{"compound": "amorphous As0.5Te0.07S0.43", "method": "r²SCAN+D3", "remark": "a learned potential made the glass", "E_form [eV per atom]": -0.0154}
{"compound": "amorphous Ge0.115As0.24Sb0.23Te0.112Se0.303", "method": "r²SCAN+D3", "remark": "a learned potential made the glass", "E_form [eV per atom]": -0.0362}
{"compound": "amorphous Ge20Sb19Te61", "method": "r²SCAN+D3", "remark": "a learned potential made the glass", "E_form [eV per atom]": 0.00493}
{"compound": "amorphous Si40Al36Ta24 oxynitride with 37% N", "method": "r2SCAN", "remark": "a learned potential made the glass", "E_form [eV per atom]": -2.219}
{"compound": "amorphous Al0.5Si0.3La0.2O1.65", "method": "r2SCAN", "remark": "a learned potential made the glass", "E_form [eV per atom]": -3.217}
{"compound": "amorphous Ga0.12Ge0.2Te0.68", "method": "r²SCAN+D3", "remark": "a learned potential made the glass", "E_form [eV per atom]": -0.0482}
{"compound": "amorphous silicon aluminum lanthanum oxynitride (Al/(Si+Al+La) = 0.25, La/(Si+Al+La) = 0.23, N/(N+O) = 0.1)", "method": "r2SCAN", "remark": "a learned potential made the glass", "E_form [eV per atom]": -2.967}
{"compound": "amorphous Ta0.34Al0.3Mg0.19Si0.17O1.83", "method": "r2SCAN", "remark": "a learned potential made the glass", "E_form [eV per atom]": -2.997}
{"compound": "amorphous Si35Ta33Y32 oxide", "method": "r2SCAN", "remark": "a learned potential made the glass", "E_form [eV per atom]": -3.199}
{"compound": "amorphous Si0.53Al0.47O1.77", "method": "r2SCAN", "remark": "a learned potential made the glass", "E_form [eV per atom]": -2.974}
{"compound": "amorphous Si39Y30Mg19Ta12 oxynitride with 20% N", "method": "r2SCAN", "remark": "a learned potential made the glass", "E_form [eV per atom]": -2.799}
{"compound": "amorphous Ga0.1Si0.08Te0.123Se0.697", "method": "r²SCAN+D3", "remark": "a learned potential made the glass", "E_form [eV per atom]": -0.187}